Computed values

Crystal & Space group & Method & E$_{form}$ [eV atom⁻¹] \\
\hline
LiPb$_{3}$SiSe$_{4}$Br$_{3}$ & P6$_{3}$ & HSE06 & -0.88 \\
Y$_{2}$Ti$_{2}$Si$_{2}$O$_{11}$ & P2$_{1}$/c & r²SCAN & -3.35 \\